Co3Ni2Cu3 (R3m) was studied in N12, where its electronic density of states near the Fermi level (within about 0.4 eV) equals 0.997 states/eV per atom, its spin polarization near the Fermi level equals -46.23 % and its largest atomic spin magnetic moment equals 1.567 μ_B.

Within PBEsol, a neutral missing platinum atom (VPt) (site 1 of 4) in Sc2Pt9Zn (P4/mmm, tetragonal) (periodic cell with 24 atoms) is found to have an electronic density of states near the Fermi level (within about 0.4 eV) of 0.703 states/eV per atom.